crystal; space group; system; functional; remark; electron effective mass [m_e]
triclinic C4H6N4O3S2; No. 2; at p = 1 GPa; rVV10; -; 2.56
tetragonal YVO4 (yttrium orthovanadate); No. 141; -; LDA+U; -; 1.16
Pb2ZnSe2Te; I-4m2; -; AM05; doubtful: the gap is so narrow that the bands may be inverted; 0.91
rhombohedral NiPtHf2Ge2; No. 160; keeping the Ti2PtNiGe2 lattice; r2SCAN; -; 0.96